Computed values

| compound | space group | theory | remark | result |
|---|---|---|---|---|
| BaSrZr2O6 | No. 38 | DFT (PBEsol) | without LO-TO splitting | highest phonon wavenumber at q = 0 (without LO–TO splitting) 754 cm^-1 |
| InAgS | No. 67 | PET-MAD-S 1.6 (machine-learned potential) | - | maximum zone-centre phonon frequency ω_max of the modelled cell 336.3 cm^-1 |